Simulation summary

Calculations on monoclinic Co3PtSe8 (cobalt platinum selenide) in C2/m with r²SCAN+rVV10 yield a calculated bandgap of 0.00 eV.

Calculations on tetragonal Li2BeGeO4 in I-4 with DFT (r2SCAN) yield a calculated bandgap of 5.39 eV.

Calculations on monoclinic KBr2F8 in C2/m with hybrid DFT (HSE06) yield a calculated bandgap of 1.30 eV.

With hybrid DFT (HSE06), we obtain for rhombohedral Mg3Rh3Sb (magnesium rhodium antimonide) in R-3m a calculated bandgap of 0.00 eV.